First-principles data

At the r²SCAN level, WCrIr6 [#187] shows a first-neighbor distance r(Cr–Ir) of 2.69 Å, a nearest-neighbour Ir–Ir distance of 2.69 Å and a first-neighbor distance r(W–Ir) of 2.70 Å.
At the r²SCAN level, Ca3Ga8Al3 [#71] shows a nearest-neighbour Ga–Ga distance of 2.54 Å, a first-neighbor distance r(Ga–Al) of 2.63 Å and a first-neighbor distance r(Ca–Ga) of 3.09 Å.
According to r²SCAN, La8Ga2Ti2O19 [#6] has a first-neighbor distance r(Ga–O) of 1.76 Å, a first-neighbor distance r(Ti–O) of 1.78 Å and a first-neighbor distance r(La–O) of 2.36 Å.
At the r²SCAN level, cesium hydrogen selenate [#14] shows a first-neighbor distance r(H–O) of 1.01 Å, a first-neighbor distance r(Se–O) of 1.62 Å and a first-neighbor distance r(Cs–O) of 3.10 Å.
According to r2SCAN+rVV10, Hg3Ta2(SO4)F10 [#43] has a first-neighbor distance r(S–O) of 1.46 Å, a first-neighbor distance r(Ta–F) of 1.88 Å, a first-neighbor distance r(Hg–O) of 2.27 Å and a nearest-neighbour Hg–Hg distance of 2.57 Å.
At the r²SCAN level, Ba2Ca6Pt [Fm-3m] shows a first-neighbor distance r(Ca–Pt) of 2.84 Å and a first-neighbor distance r(Ba–Ca) of 4.11 Å.
According to r2SCAN+rVV10, La5Al4Br4 [I4/mcm] has a nearest-neighbour Al–Al distance of 2.65 Å and a first-neighbor distance r(La–Br) of 3.14 Å.
According to r2SCAN+rVV10, Cs4Au2BiSb [#38] has a first-neighbor distance r(Au–Sb) of 2.65 Å, a first-neighbor distance r(Au–Bi) of 2.74 Å and a first-neighbor distance r(Cs–Au) of 3.64 Å.
At the r2SCAN+rVV10 level, C7H12N6 [#2] shows a first-neighbor distance r(H–N) of 1.02 Å, a first-neighbor distance r(C–H) of 1.08 Å, a first-neighbor distance r(C–N) of 1.29 Å and a nearest-neighbour C–C distance of 1.40 Å.
According to r²SCAN, Y4ScRh5 [#123] has a first-neighbor distance r(Sc–Rh) of 2.83 Å and a first-neighbor distance r(Y–Rh) of 2.94 Å.
At the r²SCAN level, SrCrMnP2 [#119] shows a first-neighbor distance r(Cr–P) of 2.40 Å, a first-neighbor distance r(Mn–P) of 2.40 Å and a first-neighbor distance r(Sr–P) of 3.29 Å.
At the r²SCAN level, PtCuZn2 [#139] shows a first-neighbor distance r(Cu–Zn) of 2.65 Å and a first-neighbor distance r(Pt–Zn) of 2.65 Å.
According to r2SCAN+rVV10, NbMoS4 [P-6m2] has a first-neighbor distance r(Mo–S) of 2.42 Å and a first-neighbor distance r(Nb–S) of 2.46 Å.
According to r²SCAN, Ni4RhPt4 [I4/mmm] has a first-neighbor distance r(Rh–Pt) of 2.60 Å and a first-neighbor distance r(Ni–Pt) of 2.61 Å.
At the r²SCAN level, Rh6PtAl [#12] shows a first-neighbor distance r(Rh–Al) of 2.63 Å, a nearest-neighbour Rh–Rh distance of 2.64 Å and a first-neighbor distance r(Rh–Pt) of 2.70 Å.
According to r²SCAN, Chevrel-phase ErMo6Se8 has a first-neighbor distance r(Mo–Se) of 2.52 Å and a first-neighbor distance r(Er–Se) of 2.77 Å.
At the r²SCAN level, NbNi5 [Cmmm] shows a nearest-neighbour Ni–Ni distance of 2.45 Å and a first-neighbor distance r(Nb–Ni) of 2.53 Å.
According to r²SCAN, Ca2AgAu4Sn3 [P-4m2] has a first-neighbor distance r(Au–Sn) of 2.61 Å, a first-neighbor distance r(Ag–Au) of 2.75 Å and a first-neighbor distance r(Ca–Sn) of 3.48 Å.
According to r²SCAN, NaLaMgH6 [P3] has a first-neighbor distance r(Mg–H) of 1.94 Å, a first-neighbor distance r(Na–H) of 2.36 Å and a first-neighbor distance r(La–H) of 2.39 Å.
At the r2SCAN+rVV10 level, C4H10CdN6OS2 [#13] shows a first-neighbor distance r(O–H) of 0.98 Å, a first-neighbor distance r(N–H) of 1.01 Å, a first-neighbor distance r(C–N) of 1.16 Å, a first-neighbor distance r(C–S) of 1.73 Å and a first-neighbor distance r(Cd–C) of 2.22 Å.
At the r2SCAN+rVV10 level, Na3Mg2UTe6 [#12] shows a first-neighbor distance r(Mg–Te) of 2.98 Å, a first-neighbor distance r(U–Te) of 3.00 Å and a first-neighbor distance r(Na–Te) of 3.19 Å.
According to r2SCAN+rVV10, RbZnScTe3 [#63] has a first-neighbor distance r(Zn–Te) of 2.62 Å, a first-neighbor distance r(Sc–Te) of 2.95 Å and a first-neighbor distance r(Rb–Te) of 3.65 Å.
According to r2SCAN+rVV10, C15H9NO6 [#11] has a first-neighbor distance r(H–O) of 0.98 Å, a first-neighbor distance r(C–H) of 1.07 Å, a first-neighbor distance r(C–O) of 1.21 Å, a first-neighbor distance r(O–N) of 1.23 Å and a nearest-neighbour C–C distance of 1.35 Å.
According to r²SCAN, CsNaOsO4 [#82] has a first-neighbor distance r(Os–O) of 1.78 Å, a first-neighbor distance r(Na–O) of 2.32 Å and a first-neighbor distance r(Cs–O) of 3.18 Å.
At the r2SCAN+rVV10 level, AuNb4P2S20 [#15] shows a first-neighbor distance r(P–S) of 2.02 Å, a nearest-neighbour S–S distance of 2.03 Å, a first-neighbor distance r(Au–S) of 2.31 Å and a first-neighbor distance r(Nb–S) of 2.47 Å.
At the r2SCAN+U level, Sr2La2Mn4O11 [I4/mmm] shows a first-neighbor distance r(Mn–O) of 1.83 Å, a first-neighbor distance r(Sr–O) of 2.73 Å and a first-neighbor distance r(La–O) of 2.74 Å.
According to r²SCAN, lithium superoxide [#61] has a nearest-neighbour O–O distance of 1.33 Å and a first-neighbor distance r(Li–O) of 2.04 Å.
According to r2SCAN+rVV10, (C6H4O2)(C6I2F4) [#2] has a first-neighbor distance r(C–H) of 1.08 Å, a first-neighbor distance r(C–O) of 1.23 Å, a nearest-neighbour C–C distance of 1.34 Å, a first-neighbor distance r(C–F) of 1.34 Å and a first-neighbor distance r(C–I) of 2.08 Å.
At the r2SCAN+rVV10 level, CsTmCdBr6 [#149] shows a first-neighbor distance r(Tm–Br) of 2.75 Å, a first-neighbor distance r(Cd–Br) of 2.78 Å and a first-neighbor distance r(Cs–Br) of 3.56 Å.
At the r2SCAN+U level, Tl2Cu2NiF6 [#12] shows a first-neighbor distance r(Cu–F) of 1.89 Å, a first-neighbor distance r(Ni–F) of 2.01 Å and a first-neighbor distance r(Tl–F) of 2.74 Å.
According to r²SCAN, Ti4PN3 [P63/mmc] has a first-neighbor distance r(Ti–N) of 2.11 Å and a first-neighbor distance r(Ti–P) of 2.48 Å.
According to r²SCAN, KNa3Cu2P2 [#6] has a first-neighbor distance r(Cu–P) of 2.22 Å, a first-neighbor distance r(Na–P) of 2.96 Å, a nearest-neighbour Na–Na distance of 3.06 Å and a first-neighbor distance r(K–Na) of 3.12 Å.